Calculated properties

When an ordered monolayer of the phosphonic acid C10H6F17O3P (R-PO(OH)2 → RPO3H* + ½ H2, R = 1H,1H,2H,2H-perfluorodecyl) on bare W(110) (2.83 molecules per nm², 1 per cell) is calculated with optB88-vdW on rev-vdW-DF2 geometries (remark: not checked against measurements; noisy by about 0.05 eV), the Φ_bare is 5.08 eV.
We ran transition-state theory on HSE06-D3(BJ)//r²SCAN+rVV10 on the reaction O-H* + Ru(C6H6)(chd) → O-Ru(C6H6)(chd·H)* (Ru(C6H6)(chd) = (benzene)(1,3-cyclohexadiene)ruthenium) at a full inhibitor layer of bis(dimethylamino)dimethylsilane (bound by SiMe2(NMe2)2 + H* → SiC4H12N* + C2H7N; 0.7 per nm²) on SiOCH model surface of methylated a-SiO₂ (2.8 Si-CH₃/nm², 1.4 OH/nm²) (cell footprint 1.45 nm², gas pressure set to 10 Pa) (remark: not checked against measurements; a spectator ligand has slipped on or left its metal; one patch of a glass that a learned potential made; the slab may have a lower form; with estimated vibrations) and found that its log10 of the net rate per site in s⁻¹ at 150 °C, ignoring competing reactions is -21.2, its log10 of the net rate per site in s⁻¹ at 250 °C, ignoring competing reactions is -17.6 and its log10 of the net rate per site in s⁻¹ at 350 °C, ignoring competing reactions is -15.8.
We ran r²SCAN-D4//ωB97X-D3(BJ) on the reaction MoO₂Cl₂(g) + SiHCl₃(g) → MoO₂(SiCl₃)Cl(g) + HCl(g) (remark: not checked against measurements; a species has a lower, rearranged form) and found that its H(products) − H(reactants) at 298 K is 126.1 kJ/mol.
When the Σ51 (772)[1-10] symmetric tilt grain boundary in bcc Ta is calculated with PBEsol + Landauer transport (remark: the same calculation in r2SCAN missed its lab check; may depend on the cell's size), the specific resistance is 0.750 fΩ m², the mean electron reflectance is 56.9 % and the G/A (Landauer) is 0.7588 ×10¹⁵ S/m².
When tetrakis(dimethylamido)hafnium adsorbed on a full inhibitor layer of HCOOH (bound by HCOOH + NH2* → CHO2* + NH3; 4.3 per nm²), less one molecule per cell, on amorphous Si3N4 with 4.3 NH2 and 4.3 NH per nm² (1.16 nm² cell, gas at 10 Pa) is calculated with transition-state theory on optB88-vdW//r²SCAN+rVV10 (remark: not checked against measurements; one patch of a glass that a learned potential made; the slab has a lower form; with estimated vibrations), the common logarithm of the fraction of sites occupied by the intact molecule at equilibrium at 250 °C, disregarding reactions is -6.9.
When an Si2=N• dangling bond near the Si₃N₄/polar GaN interfaces (amorphous Si₃N₄ on GaN(0001) (Ga face), interface no. 1, 3.3 Å from the interface into the Si₃N₄) is calculated with r2SCAN (remark: one site in one model; shallow levels aren't counted; the defect moves or rebonds away from this site), the lowest-energy charge state with the Fermi level at the GaN valence band edge is 0.00 e and the stable charge state at the CBM of GaN is -1 e.
When CH4 adsorbed on Si/Ti-terminated C54-TiSi2(131) (axes a < b < c) is calculated with rev-vdW-DF2 (remark: this method missed its lab check on binding energies), the ΔG of adsorption at 200 °C and a pressure of 10 Pa, harmonic adsorbate model is 0.53 eV, the ΔG of adsorption at 300 °C and a pressure of 10 Pa, harmonic adsorbate model is 0.72 eV and the ΔG of adsorption at 400 °C and a pressure of 10 Pa, harmonic adsorbate model is 0.91 eV.
When a metal with a share of the trapped electrons at interstitial H (charge -1; with two electrons trapped on metals) in amorphous In-Zn oxide (In:Zn = 1:3) is calculated with r²SCAN ΔSCF (remark: not checked against measurements; a learned potential made the glass; without the cell's charged background, about 0.2 eV higher per unit of positive charge; most sites may ionize in a larger cell; some sites include a lasting rearrangement of the glass; most sites are probably less stable than at charge +1), the site-averaged In 3d CLS (14 In sites, site BE minus mean In BE in the defect-free film) is -0.46 eV, the lowest In 3d binding energy shift among 14 In sites with respect to the In average in the defect-free film is -0.81 eV, the highest In 3d core-level shift among 14 In sites, relative to the mean In 3d binding energy of the defect-free film is -0.18 eV, the In 3d XPS binding-energy shift from the element's average in the defect-free film (mean over the 4 sites 3-fold coordinated by O) is -0.57 eV, the In 3d XPS binding-energy shift from the element's average in the defect-free film (mean over the 8 sites 4-fold coordinated by O) is -0.44 eV and the site-averaged Zn 2p CLS (9 Zn sites, site BE minus mean Zn BE in the defect-free film) is -0.30 eV.
When rock salt ZnO with Ca on 50% of the cation sites (stress-free, one quasi-random Zn24Ca24O48 cell) is calculated with PBEsol (remark: the same calculation in r2SCAN+rVV10 missed its lab check), the energy relative to the wurtzite phase is -11.3 meV per formula unit.
When the aqueous conversion of [RuO(HO2)2(O2)(H2O)] (trigonal bipyramidal, triplet, ligand bound by 3 O, protonated at O ×2) to [RuO(HO2)2(O2)] (trigonal bipyramidal, singlet, ligand bound by 4 O, protonated at O ×2) (balanced by liquid water; ligand, in any protonation state: peroxide) is calculated with LC-ωPBE-D3(BJ)/SMD//B3LYP-D4 with no outer waters (remark: not checked against measurements; a ligand is largely a radical, so the oxidation state is only formal), the ΔG⦵ at 25 °C is 14.7 kJ/mol.
We ran rev-vdW-DF2 on cyclo-CH₂CH₂CH₂CH₂CH₂CH₂ adsorbed on Ru(0001) (remark: this method missed its lab check) and found that its adsorption energy (negative values indicate binding) is -0.71 eV and its formation energy relative to CH₄(g) and H₂(g) is 3.10 eV.
We ran HSE06 on Ag on B's site in free-standing monolayer h-BN (remark: may be a broken-symmetry spin state; such sites, shapes and spins missed their lab check) and found that its net magnetic moment from spin at q = +1 is 1 μ_B.
When the reaction H2* → 2 H* on Si-terminated CoSi2(111) precovered with 13.5 Si per nm² (1.12 nm² cell) is calculated with harmonic transition-state theory on optB88-vdW//rev-vdW-DF2 (remark: the same calculation in rev-vdW-DF2 missed its lab check on clean surfaces' barriers; the saddle has no imaginary mode on a rigid slab), the 200 °C forward rate constant, log10(k/s⁻¹) is 2.6, the 300 °C forward rate constant, log10(k/s⁻¹) is 3.9, the 400 °C forward rate constant, log10(k/s⁻¹) is 4.7, the log10 of the reverse reaction rate per site in s⁻¹ at unit coverages and 300 °C is 0.6 and the log10 of the reaction probability per gas-surface collision at 300 °C is -7.7.
When the Σ57 (227)[1-10] symmetric tilt grain boundary in CsCl-type NiAl is calculated with PBEsol (remark: not checked against measurements), the work of separation of the interface is 3.68 J m-2.
We ran r2SCAN on an O atom (bonded to 4 In; 3.82 Å from the defect) at interstitial H (charge -1; as a hydroxyl; nearest metals In at 2.5 Å, Ga at 2.5 Å, In at 2.6 Å, In at 2.6 Å and In at 2.9 Å) in amorphous In-Ga oxide (In:Ga = 2:1) (remark: such values missed their lab check; a learned potential made the glass; it may ionize in a larger cell; metals trap two of the electrons, and in HSE06 such forms are almost never as stable as charge +1; includes a lasting rearrangement of the glass) and found that its oxygen-17 quadrupolar coupling C_Q is 2.81 MHz and its EFG asymmetry parameter η is 0.34.
We ran ωB97M-V//ωB97X-D3(BJ) on gaseous WO2Me (name: methyldioxotungsten) (remark: not checked against measurements) and found that its vertical IE is 9.21 eV, its AIE is 8.72 eV, its vertical EA is 1.77 eV, its EA (adiabatic) is 1.99 eV and its anion VDE is 2.24 eV.
When a polar o-phase (Pca21) Hf₀.₅Zr₀.₅O₂ (001) film with 6 layers of metal ions and vacuum on both sides (polar c axis, alternating Hf/Zr planes, 1 × (F⁻ added to the positive face, O → F on the negative face) per 26 Å² surface cell) is calculated with r²SCAN+rVV10 (remark: not checked against measurements), the interlayer relaxation between cation layers 1 and 2 relative to the bulk (numbered from the positive polar surface) is -5.5 %, the interlayer relaxation between cation layers 2 and 3 relative to the bulk (numbered from the positive polar surface) is -0.7 %, the interlayer relaxation between cation layers 3 and 4 relative to the bulk (numbered from the positive polar surface) is -0.7 %, the interlayer relaxation between cation layers 4 and 5 relative to the bulk (numbered from the positive polar surface) is 0.5 % and the interlayer relaxation between cation layers 5 and 6 relative to the bulk (numbered from the positive polar surface) is -1.0 %.
When Nᵢ in diamond cubic elemental silicon (M_tot = 1 μ_B at q = 0, M_tot = 0 μ_B at q = -1, metastable state at q = 0) is calculated with HISS (remark: this method missed its lab check), the acceptor ionization energy (0/−1) is 0.55 eV and the charge-state transition level (0/−1) under the CBM is 0.87 eV.
When V_O in a-In-Ga-Zn-O (In:Ga:Zn = 4:1:1) (174-atom supercell, sample 7) is calculated with DD-PBE0 (remark: a learned potential made the glass; not checked against measurements; corrected for the glass's own relaxation), the +2/0 transition level depth below the conduction band edge, from the global-minimum site of each charge state is -0.09 eV.
When the reaction MoOCl4 → MoOCl3* + Cl* at a full inhibitor layer of acetylacetone (enol) (bound by Hacac → C5H7O2* + ½ H2; 3.3 per nm²) on bare Mo(110) (1.54 nm² cell, gas at 10 Pa) is calculated with transition-state theory on r²SCAN+rVV10 (remark: not checked against measurements; a product has no bond to the surface, and might desorb; an unconfirmed saddle; each molecule is taken to wait as the bound ion; the adsorbed precursor is ionized, so this holds only at about one per cell; the product can fall back, so it assumes a further step that takes 1 s; with estimated vibrations), the log10 of the net rate per site in s⁻¹ at 250 °C, ignoring competing reactions is -4.5, the log10 of the net rate per site in s⁻¹ at 400 °C, ignoring competing reactions is -3.8 and the log10 of the net rate per site in s⁻¹ at 550 °C, ignoring competing reactions is -3.8.
When interstitial-type H defect near the interface of a monoclinic ZrO₂(001) layer on non-crystalline SiO₂ (0.9 Å into the amorphous SiO2 from interface 1, bonded to 1 O at charge +1, bonded to 1 Si at charge -1, Fermi level at the VBM of monoclinic ZrO2, against H2 molecules) is calculated with HISS (remark: one site in one model; its depth differs with its charge; not checked against measurements), the formation energy (q = +1) is -4.73 eV.
We ran LC-ωPBE-D3(BJ)/SMD//B3LYP-D4 on the solution-phase reaction H₂O + Si(OSiH₃)₃(OP(O)(OH)₂) = Si(OH)(OSiH₃)₂(OP(O)(OH)₂) + SiH₃(OH) (forward direction, solvent: water) (undissociated solutes at 1 mol L⁻¹ in pure water, no explicit solvent molecules) (remark: checked against only a few measurements) and found that its ΔG_rxn at 25 °C is 4.0 kJ/mol.
When a Ga atom (bonded to 5 O; 2.60 Å from the defect) at interstitial H (charge -1; as a hydroxyl; nearest metals Ga at 2.6 Å, Ga at 2.6 Å, Zn at 3.1 Å, Zn at 3.1 Å and Zn at 3.2 Å) in amorphous InGaZnO4 (cooled at 3 K/ps) is calculated with HSE06 on r²SCAN geometries (remark: such values missed their lab check; a learned potential made the glass; metals trap two of the electrons, and in HSE06 such forms are almost never as stable as charge +1; includes a lasting rearrangement of the glass), the ⁷¹Ga NMR quadrupolar coupling parameter C_Q is 29.0 MHz.
We ran LC-ωPBE-D3(BJ)/SMD//B3LYP-D4 with no outer waters on the aqueous conversion of [Ta(C3H6NO3)(OH)4] (octahedral, singlet, ligand bound by 1 alcohol O and 1 carboxyl O, protonated at amine N) to [Ta(C3H5NO3)(OH)3(H2O)] (pentagonal bipyramidal, singlet, ligand bound by 1 alcohol O, 1 amine N and 1 carboxyl O) (balanced by liquid water; ligand, in any protonation state: L-serinate) (remark: not checked against measurements) and found that its ΔG⦵ at 25 °C is 15.9 kJ/mol.